First-principles data

Ba<sub>2</sub>NI(0001) [R-3m] | r²SCAN+rVV10 (remark: may be polar) | specific surface energy 1.12 J m⁻²
Na3Ba2Th3F18 [Im-3m], (211) surface | DFT-r2SCAN | specific surface energy 0.64 J m⁻²
LiRuO<sub>2</sub>(31-1) [C2/m] | DFT-r2SCAN | specific surface energy 1.15 J m⁻²
Cd2Zn3O5 [Pna21], (120) surface | DFT-r2SCAN | specific surface energy 1.05 J m⁻²
Ca<sub>2</sub>LaYGa<sub>2</sub>O<sub>8</sub>(120) [Pmc2<sub>1</sub>] | DFT-r2SCAN | specific surface energy 1.19 J m⁻²
La<sub>7</sub>Al<sub>8</sub>ThO<sub>24</sub>(12-32) [R32] | DFT-r2SCAN | specific surface energy 1.63 J m⁻²
KCuHfS3 [Cmcm], (011) surface | r²SCAN+rVV10 | specific surface energy 0.64 J m⁻²
Zr<sub>2</sub>W<sub>3</sub>Si(11-20) [P6<sub>3</sub>/mmc] | DFT-r2SCAN | specific surface energy 2.64 J m⁻²